{"compound": "K₂SiC₂₃N(PF₆)F₆", "space_group": "Pm, monoclinic", "method": "r²SCAN+rVV10", "magnetic moment [μB per atom]": 0.00}
{"compound": "Ru₂WGa", "space_group": "Fm-3m, cubic", "method": "DFT (PBEsol)", "magnetic moment [μB per atom]": 0.00}
{"compound": "beta-V2O5", "space_group": "P21/m", "method": "r²SCAN+rVV10", "magnetic moment [μB per atom]": 0.00}
{"compound": "Cu₃VO₆", "space_group": "C2/c, monoclinic", "method": "r2SCAN meta-GGA", "remark": "the magnetic order is undecided", "magnetic moment [μB per atom]": 0.00}
{"compound": "TiF₄", "space_group": "P2₁2₁2₁, orthorhombic", "method": "r²SCAN+U+rVV10", "magnetic moment [μB per atom]": 0.00}
{"compound": "CaCu3HfTc3O12", "space_group": "P21/m", "method": "r²SCAN+U", "magnetic moment [μB per atom]": 0.15}
{"compound": "Rb₁₂GaGe₄VS₁₈", "space_group": "Cm, monoclinic", "method": "r²SCAN+rVV10", "magnetic moment [μB per atom]": 0.00}
{"compound": "FeCr₂O₆", "space_group": "P4₂/mnm, tetragonal", "method": "r²SCAN+U", "magnetic moment [μB per atom]": 0.22}